DFT results

| Compound | Symmetry | Case | Theory | Remark | Result |
|---|---|---|---|---|---|
| Ga(tBu)3 adsorbed on bare Cu(111) | - | adsorbed as the whole molecule, 0.67 per square nanometre | r2SCAN+rVV10 | - | minimum H-Cu distance between adsorbate H and surface Cu 2.06 Å; largest change in C–H bond distance upon adsorption 0.014 Å; largest change in Ga–C bond distance upon adsorption 0.013 Å; largest change in C–C bond distance upon adsorption -0.012 Å |
| layered hexagonal (held flat) ZnO with uncompensated vacancies on 2.08% of the O sites | - | Zn₄₈O₄₇ cell at its equilibrium lattice parameters | HSE06 on r2SCAN+rVV10 geometries | not checked against measurements | E_VBM − E_VBM(wurtzite), aligned at the anions 0.57 eV; CBM offset from the wurtzite phase with alignment at the anions 0.13 eV |
| bare TiN(100) slab | - | reaction [C5H7O2]* + Mo(PhEt)2 → [C5H7O2]Mo(PhEt)* + PhEt (Mo(PhEt)2 = bis(ethylbenzene)molybdenum) at a full inhibitor layer of acetylacetone (enol) (bound by Hacac → C5H7O2* + ½ H2; 3.4 per nm²), 10 Pa gas pressure, 1.78 nm² cell | transition-state theory on r2SCAN+rVV10 | not checked against measurements; a higher saddle may lie on the way; from a constrained structure, not a true saddle; the separated products may be too high; with estimated vibrations | log10(r_net / s⁻¹) per site at 150 °C, competing reactions neglected -44.5; log10(r_net / s⁻¹) per site at 250 °C, competing reactions neglected -36.3; log10(r_net / s⁻¹) per site at 350 °C, competing reactions neglected -30.8 |
| clean Ru(0001) | - | ordered monolayer of the thiol C2H6S (R-SH → RS* + ½ H2, R = ethyl), 3.97 molecules/nm², 1 per cell | rev-vdW-DF2 | not checked against measurements | SAM formation energy per molecule vs the unfunctionalized surface and gas-phase precursor (negative if exothermic) -2.29 eV; ΔE_rxn per unit area (vs uncoated surface + gas, negative if exothermic) -9.1 eV/nm²; work function of the bare surface 5.36 eV |
| aqueous oxidation of the Si-Si bond of SiH-Si under the dimer of a nine-atom cage cut from Si(100) and capped with H (a cluster model of silicon) by H2O2 | - | alternative to the lowest reaction path found, via single-step oxidation, 3 extra explicit waters, c(etchant) = 1 mol/L | PBE0-D3(BJ)/SMD//B3LYP-D4 | this method missed its lab check | Gibbs free energy of activation ΔG‡ at 25 °C for the greatest climb from the reactants or any previously reached minimum 114.6 kJ mol⁻¹ |
| bare Rh(111) | - | C atom (in C6H18N3Sn; bonded to 3 H and N; one of 6 alike) of reacted Sn(NMe2)4 (split into C6H18N3Sn (on Rh) and C2H6N (on Rh)), coverage 1.01 per nm² | r2SCAN ΔSCF on r2SCAN+rVV10 geometries | not checked against measurements; other products may be lower | C 1s core-level shift (CLS) from C bonded to 3 H and one N in the isolated Sn(NMe2)4 molecule, aligned to the vacuum level by adding the adsorbate-free slab's work function -0.65 eV; initial-state component of the C 1s chemical shift with respect to carbon bonded to 3 H and one N in gaseous tetrakis(dimethylamino)tin, after adding the work function of the surface before adsorption 1.77 eV; final-state (screening) part of the C 1s shift (relative to C bonded to 3 H and N in gaseous Sn(NMe2)4, after adding the adsorbate-free surface's work function) -2.42 eV |
| the gas-phase reaction ScCp2(OMe) → ScCp2 + OMe | - | - | PBE0-D3(BJ) | - | Sc-L bond length in the reactant (L = leaving ligand, bound through O) 1.887 Å; total Wiberg-Mayer bond order to the leaving ligand 0.91; reciprocal of the compliance constant of the bond that breaks 269 N/m; q_Bader(leaving ligand) in the reactant -0.69 e; ΔE_elec for dissociation into unrelaxed fragments 459 kJ mol⁻¹ |
| theta-aluminium oxide | C2/m | Al vacancy (V_Al), charge -2, spin 1/2, on the Al site with 4 O at a mean 1.77 Å, about Cs symmetry, nucleus: Al with 4 O at 1.75 to 1.80 Å, 3.13 Å from the atom with the most spin, mean of 2 alike | PBEsol on HSE06 geometries | - | ²⁷Al C_Q 5.62 MHz; net unpaired spin inside the atomic Voronoi polyhedron -0.001 electrons |
| aqueous conversion of [Fe(NO3)(H2O)5]²⁺ (pentagonal bipyramidal, sextet, ligand bound by 2 O) to [Fe(NO3)(H2O)4]²⁺ (octahedral, sextet, ligand bound by 2 O) | - | balanced by liquid water; ligand, in any protonation state: nitrate | PBE0-D3(BJ)/SMD//B3LYP-D4 with no outer waters | not checked against measurements | standard Gibbs energy change (ΔG°, 25 °C) 13.5 kJ mol⁻¹ |
| splitting of CHNH* into CH* and NH* on the Al₃Ti(110) surface with aluminum as the outermost layer | - | - | RPBE//rev-vdW-DF2 | - | activation energy from the adsorbed reactant 0.62 eV |
| cyclo[C(CHCH₂)CHCHCHCH]* on Ir(211) | - | - | rev-vdW-DF2 | - | adsorbate net charge from Bader charge analysis -0.22 e; change in work function due to adsorption of one adsorbate per 1.09 nm² -1.02 eV; largest harmonic frequency of the adsorbed species 3106 1/cm |
| elemental silicon (Si) | Fd3̄m | (111) cleavage through a layer of substitutional As on Si sites, 1 As per 4 primitive in-plane unit cells (planar density 1.95 × 10¹⁴ cm⁻²), electrically neutral cell, cleaved between layers initially 2.36 Å apart, As on the relaxed fracture surface | DFT (r2SCAN) | may depend on the slab's thickness; may be a surface state | vacuum-referenced binding energy of the highest occupied state of the As-bearing face 4.96 eV |